{"compound": "Si: silicon with 2 Si added, in charge state +2, structure 15f3ba", "method": "r2SCAN meta-GGA", "E − E_start [eV]": -0.88}
{"compound": "HfO2: monoclinic HfO2 with 1 Ti and 2 H added, and 1 Hf removed, structure e0593f", "method": "PBEsol", "E − E_start [eV]": -0.23}